Simulation summary

In experiments on AgAlS2 (chalcopyrite, I-42d), the band gap is 3.13 eV.
Task: estimate the r²SCAN+D3(BJ)-ATM result for silver aluminum sulfide [P6₃/mmc].
Answer: calculated energy band gap 2.08 eV

Q: What does optB88-vdW give for CdN₂Si [I4̄2d] (+2.4% equibiaxial strain in (001), other strain components zero)?
A: The calculated energy band gap is 1.52 eV.

Task: estimate the HSE06 result for SrGeF6 [R-3m].
Answer: calculated energy band gap 8.33 eV

Task: estimate the HSE06 result for AsRuTe [P2₁/c] (+5.4% shear deformation between [100] and [010]).
Answer: calculated energy band gap 1.62 eV

Task: estimate the HSE06 result for As₂CsHg₂Rb [P3̄m1].
Answer: calculated energy band gap 0.00 eV

Task: estimate the HSE06 result for Al₄As₄MgSe [R3m].
Answer: calculated energy band gap 2.03 eV

Task: estimate the HISS result for CrTa₃ [P4/mmm].
Answer: calculated energy band gap 0.00 eV

Task: estimate the HISS result for AcAgOSe [P4/nmm] (+1.5% biaxial strain in the (110) plane, other dimensions held).
Answer: calculated energy band gap 2.30 eV

Q: What does HSE06 give for calcium sulfate [Cmcm]?
A: The calculated energy band gap is 7.57 eV.

Q: What does N12 give for gallane [Immm]?
A: The calculated energy band gap is 0.00 eV.

Task: estimate the HSE06 result for B₂EuIr₃ [P6/mmm].
Answer: calculated energy band gap 0.00 eV

Q: What does r2SCAN give for Ga₂Mn₆Si₃Sn [Cmmm] (remark: doubtful: it relaxed to a cell whose proportions differ from the given one's by over 8%)?
A: The calculated energy band gap is 0.00 eV.

Task: estimate the PBEsol+SOC result for In2B3P5 [Imm2] (on the lattice of Ga2B3P5).
Answer: calculated energy band gap 0.00 eV

Q: What does r2SCAN give for yttrium pyrogermanate [C2/m]?
A: The calculated energy band gap is 4.77 eV.

Task: estimate the HSE06 result for Ba₂Cl₂La₂OS₃ [Pm].
Answer: calculated energy band gap 3.33 eV

Q: What does HSE06 give for Al₂AuCuO₄ [P6̄m2] (at 4 GPa)?
A: The calculated energy band gap is 2.28 eV.

Task: estimate the HISS result for ClHgI₃Pb₂ [Cm].
Answer: calculated energy band gap 2.92 eV

Task: estimate the optB88-vdW result for LaSn2Ge2 [P-3m1] (on the lattice of LaGa2Ge2).
Answer: calculated energy band gap 0.00 eV

Q: What does optB88-vdW give for Li2TeBr6 [P-31m]?
A: The calculated energy band gap is 2.09 eV.

Task: estimate the PBEsol result for K2NaAu3C6 [C2/m].
Answer: calculated energy band gap 1.55 eV

Task: estimate the vdW-DF-cx result for I₂MoO₂ [C2/c].
Answer: calculated energy band gap 0.00 eV

Task: estimate the HSE06 result for CdPdRhZn [F4̄3m].
Answer: calculated energy band gap 0.00 eV

Task: estimate the r²SCAN+SOC result for Ir₃Mo₄Pt [Cmm2].
Answer: calculated energy band gap 0.00 eV

Q: What does HSE06 give for GaO₄Zn₃ [I4̄2m]?
A: The calculated energy band gap is 0.00 eV.